Calculated properties

Task: estimate the vdW-DF2 result for SiMe3Cl adsorbed on bare tetragonal W2N(001), of the β-Mo2N type (coverage 0.68 per nm², intact) (remark: the surface is metastable, as it has a lower form; at best metastable, as a reacted form is lower in r2SCAN+rVV10).
Answer: shortest bond from adsorbate Cl to surface W 2.74 Å